First-principles data

ωB97M-V//ωB97X-D3(BJ) gives the gas-phase dissociation MnCp⁺ → Mn⁺ + Cp (remark: not checked against measurements) an energy of dissociation at 0 K of 3.14 eV.

ωB97M-V//ωB97X-D3(BJ) predicts that the gas-phase dissociation WCl2Br⁻ → WClBr⁻ + Cl (remark: not checked against measurements; a ground state's spin is unsure) has an energy of dissociation at 0 K of 4.51 eV.

ωB97M-V//ωB97X-D3(BJ) predicts that the gas-phase dissociation Mo(O)Me⁺ → MoMe + O⁺ (remark: not checked against measurements) has an energy of dissociation at 0 K of 12.25 eV.

ωB97M-V//ωB97X-D3(BJ) predicts that the gas-phase dissociation SnClBr⁻ → SnBr + Cl⁻ (remark: not checked against measurements) has an energy of dissociation at 0 K of 1.96 eV.

ωB97M-V//ωB97X-D3(BJ) gives the gas-phase dissociation Me2S2⁺ → CH3SSCH2⁺ (rearranged) + H (parent molecule: dimethyl disulfide) (remark: not checked against measurements) an energy of dissociation at 0 K of 2.81 eV.

ωB97M-V//ωB97X-D3(BJ) gives the gas-phase dissociation HfCl(OMe)2⁻ → Hf(OMe)2⁻ + Cl (remark: not checked against measurements) an energy of dissociation at 0 K of 5.53 eV.

ωB97M-V//ωB97X-D3(BJ) gives the dissociation of AlCl(NH2)2⁺ into AlCl(NH2)⁺ and NH2 in the gas phase (remark: not checked against measurements) an energy of dissociation at 0 K of 2.37 eV.

ωB97M-V//ωB97X-D3(BJ) predicts that bond cleavage in gaseous TiF2Cl⁻ yielding TiFCl⁻ and a neutral F atom (remark: not checked against measurements; a ground state's spin is unsure) has an energy of dissociation at 0 K of 6.40 eV.

ωB97M-V//ωB97X-D3(BJ) gives the gas-phase dissociation MoCp2Me2⁺ → MoCpMe2 + Cp⁺ (remark: not checked against measurements; a ground state's spin is unsure) an energy of dissociation at 0 K of 6.12 eV.

ωB97M-V//ωB97X-D3(BJ) gives the gas-phase dissociation ZrCpF⁻ → ZrF + Cp⁻ (remark: not checked against measurements; a ground state's spin is unsure) an energy of dissociation at 0 K of 3.25 eV.

ωB97M-V//ωB97X-D3(BJ) gives the gas-phase dissociation SiH2(OEt)2⁺ → SiH(OEt)2⁺ + H (remark: not checked against measurements) an energy of dissociation at 0 K of 0.49 eV.

ωB97M-V//ωB97X-D3(BJ) gives the gas-phase dissociation GaMe(NEt2)⁻ → GaMe + NEt2⁻ (remark: not checked against measurements) an energy of dissociation at 0 K of 2.07 eV.

ωB97M-V//ωB97X-D3(BJ) predicts that the gas-phase dissociation SnMeCl⁻ → SnMe⁻ + Cl (remark: not checked against measurements) has an energy of dissociation at 0 K of 4.34 eV.

ωB97M-V//ωB97X-D3(BJ) predicts that the gas-phase dissociation SiCl2(OMe2)⁺ → SiCl2 + Me2O⁺ (remark: not checked against measurements) has an energy of dissociation at 0 K of 2.62 eV.

ωB97M-V//ωB97X-D3(BJ) gives the gas-phase dissociation SiHMe(OEt)⁻ → SiHMe + OEt⁻ (remark: not checked against measurements) an energy of dissociation at 0 K of 3.18 eV.

ωB97M-V//ωB97X-D3(BJ) predicts that the gas-phase dissociation RhCl(CO)2⁺ → RhCl(CO)⁺ + CO (remark: not checked against measurements; unsure, as CCSD(T) disagrees) has an energy of dissociation at 0 K of 1.57 eV.